DFT results

formula, symmetry, case, theory, mean density of states in a window of roughly ±0.4 eV centred on EF [states/eV per atom]
Zr2CN, "P4/mmm, tetragonal", "scandium at the zirconium position (next to 2 C and 4 N), sublattice concentration 1/16", DFT-PBEsol, 0.220